crystal, symmetry, system, functional, remark, result
vacancy-ordered double perovskite rubidium hexachlorozirconate, -, "neutral missing rubidium atom, cell size N_atoms = 36", GGA-PBEsol, -, maximum local spin moment 0.039 Bohr magnetons
BaAl₂Te₄, No. 125, "(1 0 0) surface plane, thickness t = 4.2 Å", LDA, -, electron affinity χ 3.46 eV
CaGeO₃ (calcium metagermanate), No. 15, "(0 0 1) surface plane, thickness t = 10.7 Å", revTPSS, doubtful: it includes the strain energy of another functional's geometry, surface formation energy 0.71 J/m²
V₈Zn, No. 139, "neutral missing vanadium atom (next to 12 V and 2 Zn), supercell of 27 atoms, under zinc-rich conditions", GGA-PBEsol, -, formation energy E_f 2.56 eV